First-principles data

Task: estimate the r2SCAN result for the Nb₃Re₂Sb₂(001) surface (I4/mmm).
Answer: work function Φ 4.57 eV

Q: What does HSE06 give for Sr₂CrRuO₈ (I-4m2)?
A: The calculated band gap is 2.41 eV.